DFT results

Calculations on a perovskite-type BaTiO3/BaSnO3 superlattice with (111) interfaces (2/2 cation-layer stacking, stress-free R-3m structure, a_pc ≤ b_pc ≤ c_pc, monodomain, fixed strain, T = 0 K) with PBEsol (remark: the same calculation in r2SCAN+rVV10 missed its lab check) yield a dielectric constant perpendicular to the layers from a finite difference between ±1 MV/cm of 44.5, a dielectric polarisation induced along the layer normal by a 1 MV cm⁻¹ field of 3.85 μC cm⁻² and an energy storage density at 1 MV/cm perpendicular to the layers of 1.91 J/cm³.

With r2SCAN+rVV10 with PBEsol's Born charges and ε∞, we obtain for perovskite SrTiO3 with 1 Na for Sr and 1 Nb for Ti in 8 formula units (one quasi-random cell, stress-free, space group Cm, pseudocubic axes a ≤ b ≤ c, single domain at 0 K and fixed strain) (remark: this method missed its lab check; seems to include a switch that may be irreversible; the cell is polar, so this may be a frozen ferroelectric's response; omits the quantum motion that keeps real SrTiO3 non-polar) a large-signal permittivity along c over ±1 MV/cm of 228, a field-induced polarization at 1 MV/cm along c (stiffer field polarity) of 8.83 μC cm⁻² and a volumetric energy density stored at a c-axis bias of 1 MV/cm of the stiffer polarity of 3.80 J/cm³.

Calculations on Bi/Ta co-substituted anatase TiO2 with 1 Bi and 1 Ta on the Ti sublattice per 16 f.u. (lowest-energy configuration found, relaxed to zero stress, space group P1, parent anatase axes with a ≤ b, single domain at 0 K and constant strain) with LDA (remark: the same calculation in r2SCAN+rVV10 missed its lab check; the cell is polar, so this may be a frozen ferroelectric's response) yield a differential permittivity along b averaged over fields from −1 to +1 MV/cm of 70.5, a b-axis induced polarization at E = 1 MV/cm (stiffer bias polarity) of 5.04 μC cm⁻², a b-axis energy storage density (ESD) at 1 MV/cm in the stiffer sense of 2.36 J/cm³, an electric-field-induced polarisation under 1 MV/cm in the more polarisable sense of the b axis of 7.27 μC cm⁻² and a dielectric energy density at 1 MV/cm applied in the more easily polarised sense of the b axis of 2.53 J/cm³.

Calculations on perovskite-phase SrTiO3 with Ca occupying 4 of the Sr sites and Zr occupying 4 of the Ti sites in 8 formula units (single SQS cell clamped at its stress-free shape and volume, P1 space group, pseudocubic setting with a ≤ b ≤ c, one domain, T = 0 K) with PBEsol (remark: the same calculation in r2SCAN+rVV10 missed its lab check; the perovskite cell's tilts and polarity may come from its cation order; seems to include a switch that may be irreversible; the cell is polar, so this may be a frozen ferroelectric's response; omits the quantum motion that keeps real SrTiO3 non-polar) yield a differential permittivity along a averaged over fields from −1 to +1 MV/cm of 107, a polarization change ΔP along a under 1 MV/cm applied in the dielectrically stiffer sense of 5.72 μC cm⁻², a W_st (1 MV/cm, E ∥ a, stiffer sense) of 2.69 J/cm³, an a-axis polarisation induced by a field of 1 MV/cm in the more polarisable sense of 13.11 μC cm⁻² and an energy storage density (ESD) at 1 MV/cm in the softer of the ±a directions of 3.75 J/cm³.